DFT results

| Formula | Symmetry | Functional | Result |
|---|---|---|---|
| KAgNi2F6 | P4/mmm, No. 123 | r²SCAN+U | maximum local magnetic moment 1.72 Bohr magnetons; saturation magnetic polarisation J_s 0.00 T; FM stabilisation energy against the most favourable competing order -77 meV per magnetic atom |
| matlockite-type BiOBr | - | vdW-DF3-opt2 | magnetization M 0.00 Bohr magnetons per atom |
| Zr4CdTl | I41/amd | r²SCAN+rVV10 | magnetization M 0.00 Bohr magnetons per atom |
| GeSiTe3 | F-43m, No. 216 | PBE | theoretical smallest valence-to-conduction band separation at the same k-point 1.17 eV |
| K5Co2S6 | C2/m, No. 12 | PBE | maximum local magnetic moment 1.99 Bohr magnetons; saturation magnetic polarisation J_s 0.00 T; magnitude of the spin polarisation P at the Fermi energy 0.0 %; FM stabilisation energy against the most favourable competing order -91 meV per magnetic atom |
| LiFe4As4 | P4mm, No. 99 | r2SCAN | volumetric mass density 4.93 g/cm3; energy above the convex hull of competing phases 127 meV/atom; atomization energy per atom 3.63 eV/atom; DOS at E_F 0.36 per eV per atom |
| Hf2Si2PSe | P4/nmm, No. 129 | r2SCAN | bulk modulus B_0 63 GPa |
| MnCrF4 | I4/mcm | r2SCAN | formation energy from the elements -2.79 eV/atom |